Computed values

PET-OMat-S (machine-learned potential) gives NaPSr [#166] (remark: without LO-TO splitting) a highest optical phonon frequency at Γ of 255 1/cm. PET-OMAD-S (machine-learned potential) predicts that BaHIS [#186] has a bulk modulus of 18 GPa. DFT-PBEsol predicts that BaGePdZn2 [#44] (external pressure of 2 GPa) has a mean atomic volume of 20.1 A^3/atom. DFT-HSE06 gives CoPd3 [P4/mmm] (-2% biaxial strain in the (001) plane) (remark: without LO-TO splitting) a highest optical phonon frequency at Γ of 243 1/cm. HSE06+D3(BJ) gives ordered WS1.75Se0.25 [#8] a formation energy from the elements of -0.97 eV per atom. DFT-HSE06 predicts that C2NbTiW2 [#6] has a theoretical band gap of 0.00 eV. M05 gives Ba3O18Pb3Sr2Ta4 [#174] a theoretical band gap of 4.45 eV. DFT-r2SCAN predicts that In3AlP2Sb2 [Pmm2] has a mean atomic volume of 28.7 A^3/atom. DFT-r2SCAN predicts that ordered Cd0.2Zn0.8S0.2Te0.8 [#82] has a formation energy from the elements of -0.62 eV per atom. PET-OMat-S (machine-learned potential) predicts that SbSc2Te [#160] has a formation energy from the elements of -1.01 eV per atom. DFT (LDA) gives GeK2MgSe4 [#121] (biaxial ε_∥ = +3.6%, (110) plane) a mean atomic volume of 26.2 A^3/atom. mBJ gives AgCr2O8Sc [#119] an average electron effective mass of 1.88 mₑ.